{"compound": "monoclinic Cu5Au2Al2", "space_group": "C2/m", "method": "r2SCAN", "colour CIELAB (L*)": 87, "colour CIELAB (a*)": -4, "colour CIELAB (b*)": 16, "colour CIELAB (C*)": 16}
{"compound": "cubic ScCoRhSn", "space_group": "F-43m", "method": "r2SCAN", "colour CIELAB (L*)": 74, "colour CIELAB (a*)": -6, "colour CIELAB (b*)": 5, "colour CIELAB (C*)": 8}
{"compound": "Cu3Au-type La3In", "method": "r2SCAN", "colour CIELAB (L*)": 85, "colour CIELAB (a*)": -2, "colour CIELAB (b*)": 3, "colour CIELAB (C*)": 3}
{"compound": "Sr2PdSn2", "space_group": "C2/m", "method": "r2SCAN", "colour CIELAB (L*)": 74, "colour CIELAB (a*)": -4, "colour CIELAB (b*)": 0.00, "colour CIELAB (C*)": 4}
{"compound": "tetragonal Nb5Mo4Au", "space_group": "P4/mmm", "method": "r2SCAN", "colour CIELAB (L*)": 81, "colour CIELAB (a*)": 3, "colour CIELAB (b*)": 4, "colour CIELAB (C*)": 5}
{"compound": "Nb4MoRh", "space_group": "P2/m", "method": "r2SCAN", "colour CIELAB (L*)": 85, "colour CIELAB (a*)": 0.00, "colour CIELAB (b*)": 6, "colour CIELAB (C*)": 6}
{"compound": "orthorhombic NiI2F2", "space_group": "Cmmm", "method": "r2SCAN+U+rVV10", "colour CIELAB (L*)": 70, "colour CIELAB (a*)": -5, "colour CIELAB (b*)": -4, "colour CIELAB (C*)": 7}
{"compound": "Cu11Zn", "space_group": "P2/m", "method": "r2SCAN", "colour CIELAB (L*)": 86, "colour CIELAB (a*)": 2, "colour CIELAB (b*)": 9, "colour CIELAB (C*)": 9}
{"compound": "tetragonal HfTiPd14", "space_group": "P4/mmm", "method": "r2SCAN", "colour CIELAB (L*)": 83, "colour CIELAB (a*)": -1, "colour CIELAB (b*)": 3, "colour CIELAB (C*)": 3}
{"compound": "SrNi2Ga2", "space_group": "I4/mmm", "method": "r2SCAN", "colour CIELAB (L*)": 76, "colour CIELAB (a*)": 1, "colour CIELAB (b*)": 5, "colour CIELAB (C*)": 5}
{"compound": "tetragonal NdAuSb2", "space_group": "P4/nmm", "method": "r2SCAN+rVV10", "colour CIELAB (L*)": 79, "colour CIELAB (a*)": -1, "colour CIELAB (b*)": -1, "colour CIELAB (C*)": 1}
{"compound": "orthorhombic TiW", "space_group": "Pmmn", "method": "r2SCAN", "colour CIELAB (L*)": 77, "colour CIELAB (a*)": 1, "colour CIELAB (b*)": 2, "colour CIELAB (C*)": 2}
{"compound": "monoclinic Cu2AgGa8", "space_group": "C2/m", "method": "r2SCAN", "colour CIELAB (L*)": 91, "colour CIELAB (a*)": 0.00, "colour CIELAB (b*)": 0.00, "colour CIELAB (C*)": 0.00}
{"compound": "orthorhombic Zr3NbC4", "space_group": "Cmmm", "method": "r2SCAN", "colour CIELAB (L*)": 70, "colour CIELAB (a*)": -1, "colour CIELAB (b*)": -1, "colour CIELAB (C*)": 1}
{"compound": "tetragonal Y2RhIr3P4", "space_group": "P-4m2", "method": "r2SCAN", "colour CIELAB (L*)": 72, "colour CIELAB (a*)": 0.00, "colour CIELAB (b*)": 3, "colour CIELAB (C*)": 3}
{"compound": "tetragonal Mg3ZrIn4", "space_group": "I4/mmm", "method": "r2SCAN", "colour CIELAB (L*)": 84, "colour CIELAB (a*)": -3, "colour CIELAB (b*)": -1, "colour CIELAB (C*)": 3}
{"compound": "YbMg2Cu9", "space_group": "P63/mmc", "method": "r2SCAN", "colour CIELAB (L*)": 87, "colour CIELAB (a*)": 4, "colour CIELAB (b*)": 8, "colour CIELAB (C*)": 8}
{"compound": "tetragonal Ru2ZrGa", "space_group": "P4/mmm", "method": "r2SCAN", "colour CIELAB (L*)": 76, "colour CIELAB (a*)": 0.00, "colour CIELAB (b*)": -2, "colour CIELAB (C*)": 3}
{"compound": "orthorhombic Y6Ir2Ga", "space_group": "Immm", "method": "r2SCAN", "colour CIELAB (L*)": 78, "colour CIELAB (a*)": -3, "colour CIELAB (b*)": 4, "colour CIELAB (C*)": 5}
{"compound": "tetragonal ScSi2", "space_group": "I41/amd", "method": "r2SCAN", "colour CIELAB (L*)": 77, "colour CIELAB (a*)": 0.00, "colour CIELAB (b*)": 3, "colour CIELAB (C*)": 3}
{"compound": "orthorhombic ScZr", "space_group": "Pnma", "method": "r2SCAN", "colour CIELAB (L*)": 80, "colour CIELAB (a*)": 2, "colour CIELAB (b*)": -3, "colour CIELAB (C*)": 4}
{"compound": "La3In2Ga4", "space_group": "C2/m", "method": "r2SCAN", "colour CIELAB (L*)": 73, "colour CIELAB (a*)": 1, "colour CIELAB (b*)": -2, "colour CIELAB (C*)": 2}
{"compound": "tetragonal HfRh4Ga3", "space_group": "P4/mmm", "method": "r2SCAN", "colour CIELAB (L*)": 74, "colour CIELAB (a*)": 0.00, "colour CIELAB (b*)": -4, "colour CIELAB (C*)": 4}
{"compound": "trigonal Ti6Sb2N", "space_group": "P-3m1", "method": "r2SCAN", "colour CIELAB (L*)": 76, "colour CIELAB (a*)": 3, "colour CIELAB (b*)": 6, "colour CIELAB (C*)": 7}
{"compound": "tetragonal Pt5ZnTe", "space_group": "P4/mmm", "method": "r2SCAN", "colour CIELAB (L*)": 87, "colour CIELAB (a*)": -2, "colour CIELAB (b*)": 8, "colour CIELAB (C*)": 8}
{"compound": "FeCo4Zn2", "space_group": "Cmmm", "method": "r2SCAN", "colour CIELAB (L*)": 81, "colour CIELAB (a*)": -1, "colour CIELAB (b*)": 4, "colour CIELAB (C*)": 5}
{"compound": "filled skutterudite NdFe4P12", "method": "r2SCAN", "colour CIELAB (L*)": 74, "colour CIELAB (a*)": 1, "colour CIELAB (b*)": 1, "colour CIELAB (C*)": 2}
{"compound": "Rh2NbIn", "space_group": "I4/mmm", "method": "r2SCAN", "colour CIELAB (L*)": 78, "colour CIELAB (a*)": 0.00, "colour CIELAB (b*)": -2, "colour CIELAB (C*)": 2}
{"compound": "cubic ScPdZn4", "space_group": "F-43m", "method": "r2SCAN", "colour CIELAB (L*)": 81, "colour CIELAB (a*)": 8, "colour CIELAB (b*)": 14, "colour CIELAB (C*)": 17}
{"compound": "trigonal Y3Zn2Al", "space_group": "P-3m1", "method": "r2SCAN", "colour CIELAB (L*)": 78, "colour CIELAB (a*)": -1, "colour CIELAB (b*)": 1, "colour CIELAB (C*)": 1}
{"compound": "tetragonal HgCd4O5", "space_group": "I4/m", "method": "r2SCAN", "colour CIELAB (L*)": 55, "colour CIELAB (a*)": 0.00, "colour CIELAB (b*)": 0.00, "colour CIELAB (C*)": 0.00}
{"compound": "monoclinic CoFeS4", "space_group": "P2/m", "method": "r2SCAN", "colour CIELAB (L*)": 69, "colour CIELAB (a*)": -1, "colour CIELAB (b*)": -3, "colour CIELAB (C*)": 3}